Calculated properties

The reaction GeH2(g) + H* → GeH3* (insertion in a surface bond) at a surface Ge atom next to Ge on hydrogen-terminated Si(001)-2×1 surface (2.36 nm² surface cell) was studied in transition-state theory on ωB97M-V//r²SCAN+rVV10 with a CCSD(T) cluster correction (remark: not checked against measurements), where its log10 of the rate constant in s⁻¹ from the adsorbed state at 400 °C equals 11.1, its log10 of the rate constant in s⁻¹ from the adsorbed state at 600 °C equals 11.6, its log10 of the rate constant in s⁻¹ from the adsorbed state at 800 °C equals 11.9 and its log10 of the rate constant in s⁻¹ from the adsorbed state at 1000 °C equals 12.1.

the gas-phase dissociative electron attachment e⁻ + BMe2(NHtBu) → BMe2 + NHtBu⁻ was studied in ωB97M-V//ωB97X-D3(BJ) (remark: not checked against measurements), where its Eth (thermochemical, 0 K) equals 4.83 eV.

Within ωB97X-D3(BJ), the gas-phase silylation Ni(tmeda)Cl2 + Si2H6 → Ni(tmeda)(SiH3)Cl + SiH3Cl (tmeda: tetramethylethylenediamine) is found to have a r(Ni–Si) for the bond formed in the first product of 2.22 Å, a Mayer bond index for the Ni-Si bond formed in the first product of 0.95, a Ni Hirshfeld charge (first product) of -0.04 e, a Si-Cl distance (new bond, second product) of 2.05 Å, a Mayer bond order (MBO) of the newly formed Si–Cl bond in the second product of 1.13 and a Si Hirshfeld charge (product 2) of 0.34 e.

An ordered monolayer of the alkyne C8H6 (R-C≡CH → RCC* + ½ H2, R = phenyl) on clean Ru(0001) single-crystal surface (molecular coverage 4.54 nm⁻², 2 per periodic cell) was studied in rev-vdW-DF2 (remark: this kind of calculation missed its lab check; such changes were mostly too negative), where its Φ_coated − Φ_uncoated equals -1.28 eV.